Calculated properties

SnGeO4(010) slab [Cmmm, #65]; r2SCAN; specific surface energy: 1.4 J/m2
Ra3GaN3 [Pnma, #62]; r2SCAN; formation energy per atom: -0.5 eV per atom